Calculated properties

Ru (10-10), bare, reaction [C5H14NSi]* + HfCl4 → Cl* + [C5H14NSi]HfCl3* at a full inhibitor layer of (dimethylamino)trimethylsilane (bound by SiMe3(NMe2) → SiC5H14N* + ½ H2; 2.2 per nm²), 0.92 nm² cell, gas at 10 Pa
functional: transition-state theory on optB88-vdW//r2SCAN+rVV10
remark: not checked against measurements; from a constrained structure, not a true saddle; its electronic state is in doubt; r2SCAN+rVV10's magnetism here may be an artefact; with estimated vibrations
log10(k/s⁻¹) from the adsorbed state at 250 °C: 8.7

amorphous HfO2 with 6.7 OH per 100 Å² of surface, reaction HfCl4 → HfCl3* + Cl* at a full inhibitor layer of phenylphosphonic acid (bound by PhPO3H2 + OH* → PC6H5O3* + H* + H2O; 3.3 per nm²), less one molecule per cell,, 1.19 nm² cell, gas at 10 Pa
functional: transition-state theory on optB88-vdW//r2SCAN+rVV10
remark: not checked against measurements; one patch of a glass that a learned potential made; with estimated vibrations
log10(k/s⁻¹) from the adsorbed state at 250 °C: 2.8

bare Cu(111), reaction AlHMe2 → AlHMe* + Me* (AlHMe2 = hydridodimethylaluminium) at a full inhibitor layer of butanethiol (bound by BuSH → C4H9S* + ½ H2; 6.1 per nm²), 1.48 nm² cell, gas at 10 Pa
functional: transition-state theory on rev-vdW-DF2//r2SCAN+rVV10
remark: not checked against measurements; from a constrained structure, not a true saddle; the inhibitors move aside, over an unknown barrier; the top may be a constrained point on the way into the layer; with estimated vibrations
log10(k/s⁻¹) from the adsorbed state at 250 °C: -7.3

amorphous Si3N4 with 4.3×10¹⁴ cm⁻² NH2 and 4.3×10¹⁴ cm⁻² NH, reaction N-H* + APTES → N-Si(OEt)2(C3H8N)* + EtOH (APTES = (3-aminopropyl)triethoxysilane), 1.16 nm² cell, gas at 10 Pa
functional: transition-state theory on ωB97M-V//r2SCAN+rVV10
remark: r2SCAN+rVV10 missed its lab check on sticking probabilities; a higher saddle may lie on the way; an unconfirmed saddle; an upper limit; crowded by its periodic images; from a constrained structure, not a true saddle; its edge-sharing tetrahedra may be unusually reactive; one patch of a glass that a learned potential made; the slab has a lower form; with estimated vibrations
log10(k/s⁻¹) from the adsorbed state at 250 °C: -2.3